{"compound": "Si-I", "system": "(C(i) + F(i)) complex, lowest-energy configuration for each charge state", "method": "r2SCAN", "transition level above valence band (0/-1) [eV]": 0.49, "pressure coefficient of the transition level's height above the valence band (0/-1) [meV/GPa]": -12, "pressure coefficient of the transition level's depth below the conduction band (0/-1) [meV/GPa]": -6}
{"compound": "lone Sn adatom on free-standing phosphorene-like (puckered) monolayer SnS", "method": "dielectric-dependent range-separated hybrid r2SCAN", "remark": "an unsure charge correction; such values missed their lab check", "transition level above valence band (-1/-2) [eV]": 2.42, "transition level below conduction band (-1/-2) [eV]": 0.67, "transition level relative to the vacuum level (-1/-2) [eV]": -3.25}
{"compound": "Cd_Sn in free-standing monolayer 1T-SnSe2", "method": "r2SCAN+rVV10+SOC", "remark": "such values missed their lab check", "transition level above valence band (+2/+1) [eV]": 0.15, "transition level below conduction band (+2/+1) [eV]": 0.93, "transition level relative to the vacuum level (+2/+1) [eV]": -6.15, "transition level above valence band (+1/0) [eV]": 0.28, "transition level below conduction band (+1/0) [eV]": 0.80, "transition level relative to the vacuum level (+1/0) [eV]": -6.02}
{"compound": "V on S (substitutional) in a freestanding 2H-MoS2 monolayer", "method": "HSE06", "remark": "such values missed their lab check", "transition level above valence band (+1/0) [eV]": 0.55, "transition level below conduction band (+1/0) [eV]": 1.67, "transition level relative to the vacuum level (+1/0) [eV]": -5.82, "transition level above valence band (0/-1) [eV]": 1.81, "transition level below conduction band (0/-1) [eV]": 0.41, "transition level relative to the vacuum level (0/-1) [eV]": -4.56}
{"compound": "zinc-blende ZnSe", "space_group": "F-43m", "system": "P(Zn)", "method": "G₀W₀@r2SCAN + r2SCAN relaxation energies", "remark": "the host's gap may be too narrow; not converged with the cell's size; not checked against measurements", "transition level above valence band (+2/+1) [eV]": 0.54, "transition level above valence band (+1/0) [eV]": 1.76, "transition level above valence band (0/-1) [eV]": 2.19, "measured": "ZnSe (F-43m): defect level above the valence band = 85 meV, or 0.085 eV (for P, acceptor, shallower of two listed levels)"}
{"compound": "substitutional defect Ga_S in an unsupported 2H-WS2 sheet one monolayer thick", "method": "dielectric-dependent range-separated hybrid r2SCAN", "remark": "such values missed their lab check", "transition level above valence band (+1/0) [eV]": 1.03, "transition level below conduction band (+1/0) [eV]": 1.90, "transition level relative to the vacuum level (+1/0) [eV]": -5.40, "transition level above valence band (0/-1) [eV]": 2.08, "transition level below conduction band (0/-1) [eV]": 0.85, "transition level relative to the vacuum level (0/-1) [eV]": -4.35}
{"compound": "Ga on W's site in free-standing monolayer 2H-WSe2", "method": "r2SCAN+rVV10", "remark": "such values missed their lab check", "transition level above valence band (+1/0) [eV]": -0.08, "transition level below conduction band (+1/0) [eV]": 1.78, "transition level relative to the vacuum level (+1/0) [eV]": -5.42, "transition level above valence band (0/-1) [eV]": 1.00, "transition level below conduction band (0/-1) [eV]": 0.71, "transition level relative to the vacuum level (0/-1) [eV]": -4.35}
{"compound": "InAl7N8", "space_group": "Cm", "system": "interstitial Mo, an ordered alloy", "method": "DD-RSH-CAM", "remark": "a lower state may be missing; less sure for a partly filled d or f shell; a charge may not be stable; an unsure finite-size correction; this method missed its lab check", "transition level above valence band (+5/+4) [eV]": 0.16, "transition level below conduction band (+5/+4) [eV]": 5.06}
{"compound": "zinc-blende AlSb", "system": "As(Al)", "method": "r2SCAN+rVV10 with HSE06 band edges", "remark": "spin-orbit coupling matters here, and is left out", "transition level above valence band (+1/0) [eV]": 0.69, "transition level below conduction band (+1/0) [eV]": 1.07}
{"compound": "m-ZrO2", "system": "Pt(Zr)", "method": "G₀W₀@r2SCAN + r2SCAN relaxation energies", "remark": "spin-orbit coupling matters here, and is left out; less sure for a partly filled d or f shell; the host's gap may be too narrow; not converged with the cell's size; not checked against measurements", "transition level above valence band (+1/0) [eV]": 0.73}
{"compound": "Sn on In's site in free-standing monolayer InSe", "method": "r2SCAN+rVV10+SOC", "remark": "such values missed their lab check", "transition level above valence band (+1/0) [eV]": 1.46, "transition level below conduction band (+1/0) [eV]": 0.59, "transition level relative to the vacuum level (+1/0) [eV]": -4.78, "transition level above valence band (0/-1) [eV]": 1.93, "transition level below conduction band (0/-1) [eV]": 0.12, "transition level relative to the vacuum level (0/-1) [eV]": -4.31}
{"compound": "alpha-quartz SiO2", "space_group": "P3221", "system": "Cd on Si's site, net spin 1 μB at charge -1 and 0 μB at charge -2", "method": "HISS", "remark": "this method missed its lab check", "transition level above valence band (-1/-2) [eV]": 3.85, "transition level below conduction band (-1/-2) [eV]": 5.12}
{"compound": "Ta_Mo with an adjacent Se vacancy in freestanding single-layer 2H-MoSe2", "method": "rev-vdW-DF2", "remark": "such values missed their lab check", "transition level above valence band (0/-1) [eV]": 0.40, "transition level below conduction band (0/-1) [eV]": 1.09, "transition level relative to the vacuum level (0/-1) [eV]": -5.13, "transition level above valence band (-1/-2) [eV]": 2.24, "transition level below conduction band (-1/-2) [eV]": -0.74, "transition level relative to the vacuum level (-1/-2) [eV]": -3.30}
{"compound": "interstitially incorporated Al in amorphous HfSiO4", "system": "most stable site in each amorphous cell, cell-averaged", "method": "r2SCAN+rVV10 on r2SCAN geometries", "remark": "not checked against measurements; a learned potential made the glass; a charge between them is left out, as it didn't stay on the guest", "transition level above valence band (+3/+1) [eV]": 3.28}
{"compound": "free-standing 2H-MoTe2 monolayer containing N_Te next to V_Te in the opposite Te sublayer", "method": "r2SCAN+rVV10+SOC", "remark": "such values missed their lab check", "transition level above valence band (+1/0) [eV]": 0.21, "transition level below conduction band (+1/0) [eV]": 0.83, "transition level relative to the vacuum level (+1/0) [eV]": -4.73, "transition level above valence band (0/-1) [eV]": 0.84, "transition level below conduction band (0/-1) [eV]": 0.20, "transition level relative to the vacuum level (0/-1) [eV]": -4.11}
{"compound": "4H-SiC", "system": "Pd(Si), lattice site of multiplicity 2 and Wyckoff letter b, bonded to 4 C, bond lengths averaging 1.89 Å", "method": "HSE06", "remark": "less sure for a partly filled d or f shell; the host's gap may be too narrow", "transition level above valence band (+2/+1) [eV]": 0.38, "transition level below conduction band (+2/+1) [eV]": 2.76, "transition level above valence band (+1/0) [eV]": 0.95, "transition level below conduction band (+1/0) [eV]": 2.19, "transition level above valence band (0/-1) [eV]": 1.48, "transition level below conduction band (0/-1) [eV]": 1.66}